First-principles data

We ran r2SCAN + Boltzmann transport on 9R Li and found that its ρ$_a$(373 K), phonon-limited is 12.1 micro-ohm cm, its phonon-limited electrical resistivity along c at 373 K is 11.4 micro-ohm cm and its direction-averaged phonon-limited resistivity at 373 K is 11.8 micro-ohm cm. When gaseous NI2⁺ (triplet, cation of: nitrogen diiodide) is calculated with B2GP-PLYP-D3(BJ)//ωB97X-D3(BJ) (remark: the singlet is spin-contaminated, so the true gap may differ much; a ground state's spin is unsure), the singlet energy relative to the triplet (without ZPE) is 0.04 eV. We ran r2SCAN on r2SCAN+rVV10 geometries on a C atom (in C9H17N2Zr; bonded to H, 2 C and Zr; one of 5 alike) of the adsorbed product of the step O-H* + ZrCp(NMe2)3 → O-Zr(C5H5)(NMe2)2* + HNMe2 on hydroxylated (0001) slab of hexagonal La$_2$O$_3$ (OH coverage: 10.0 nm⁻²) (coverage 0.83 × 10¹⁴ cm⁻²) (remark: one of several forms of this termination; the surface is metastable, as it has a lower form; the product may have lower forms) and found that its net Bader charge of the carbon atom in the ground state is -0.19 e and its max–min spread in initial-state C 1s chemical shifts among like atoms is 0.14 eV. When one CO2 molecule in H-free amorphous silicon oxycarbide with 9 at.% C (Si$_{42}$C$_{10}$O$_{64}$ model) (energetically preferred site in one glass model, centered 2.9 Å from the nearest atom of the unperturbed network, closest approach C–O at 2.90 Å) is calculated with r2SCAN on r2SCAN+rVV10 geometries (remark: not checked against measurements; the glass is a bond-switching model; for the intact gas, which may also react with the glass), the gas insertion energy E$_{ins}$ (w.r.t. the free gas, negative for binding) is -0.25 eV.